DFT results

Calculations on the neutral N_i defect in Cr8Co (I4/mmm) (cell size N_atoms = 27) with MVS yield a density of states within about 0.4 eV of the Fermi level of 0.857 states/eV per atom, a spin polarisation near the Fermi level of -4.20 %, a net spin moment of the cell of 8.004 μB and a largest spin moment on one atom of 1.827 μB. Calculations on Au3Zn7Cu (Cm) with GGA-PBEsol yield a density of states within about 0.4 eV of the Fermi level of 0.216 states/eV per atom and an energy of mixing from Au3Cu8 and Au3Zn8 in the C2/m structure of -29.12 meV/atom.